WO2(H2SiO4)(H3SiO4)(OH)(H2O)²⁻ (aq), octahedral, singlet, ligand bound by 2 O, protonated at O ×5; ligand, in any protonation state: silicate by ωB97M-V/SMD//B3LYP-D4 with 12 explicit outer waters → total intrinsic atomic orbital charge on the outer waters -0.40 e